Computed values

interfacial indium impurity on silicon lattice sites, Y₃Si₅(0001) on Si(111), 1.3×10¹⁴ atoms/cm² | DFT-r2SCAN (remark: a nearly equal site gives another shift; an idealized interface; this method failed its lab check) | n-type SBH modulation by the interfacial dopant, relative to the undoped contact 0.20 eV
Ge impurity on the Si site at the Al(001)/Si(001) interface, 1.69×10¹⁴ atoms/cm² | DFT-HSE06 (remark: the contact is strongly strained; an idealized interface; the same calculation in r2SCAN failed its lab check) | E_seg (from bulk Si) -0.18 eV
Ho on SiGe(001) | DFT-r2SCAN | interfacial energy per unit area (γ_int) -2.57 J/m^2
Pnma GdGaO3(110) on I41/amd NbBO4(110) | r²SCAN+rVV10 | work per unit area to separate the interface into two free surfaces 1.36 J/m^2 | d_min (film–substrate) 1.96 angstrom | dipole-induced potential shift at the interface -1.66 eV
cubic Ni (110) with a monoclinic La₂SiO₅ (100) overlayer | r²SCAN+rVV10 (remark: this method missed its lab check) | high-frequency relative permittivity ε_∞ of the film normal to the interface 3.68
FeSi-structured CoSi (110) with an Y (0001) overlayer | r²SCAN+rVV10 (remark: this method failed its lab check) | reversible work per unit area to separate the interface into two free surfaces 3.63 J/m^2 | work of adhesion W_ad (at most 2γ_metal) 2.42 J/m^2 | θ_c 0 °
cubic GaP (110) with a trigonal Sc₂C (011̄1) overlayer | r²SCAN+rVV10 | d_min (film–substrate) 1.83 angstrom | dipole-induced potential shift at the interface -1.01 eV
interfacial aluminum impurity on silicon lattice sites, NiSi(100) on Si(111), 1.3×10¹⁴ atoms/cm² | DFT-HSE06 (remark: an idealized interface; the same calculation in r2SCAN failed its lab check) | n-type SBH modulation by the interfacial dopant, relative to the undoped contact 0.02 eV